Computed values

| Crystal | Symmetry | Functional | Remark | Formation energy [eV per atom] |
|---|---|---|---|---|
| cubic SrMgLa<sub>2</sub> | Fm-3m, #225 | PBEsol | - | 0.12 |
| hexagonal CdAg<sub>3</sub> | P-6m2, #187 | rSCAN | - | -0.01 |
| MgPb3SnS5 | R3m | rVV10 | doubtful: it includes the strain energy of another functional's geometry | -0.82 |
| MgHfRuCu | F-43m | rSCAN | - | -0.26 |
| rhombohedral MgHg<sub>6</sub>Te<sub>7</sub> | R3m, #160 | LDA | - | -0.21 |
| AgYAl | P63/mmc | LDA | - | -0.48 |
| orthorhombic Al<sub>3</sub>As<sub>2</sub>Sb | Imm2, #44 | MACE-MPA-0+D3(BJ) (machine-learned potential) | - | -0.29 |
| tetragonal RbMgTlF<sub>4</sub> | I4mm, #107 | SevenNet-l3i5 (machine-learned potential) | - | -2.87 |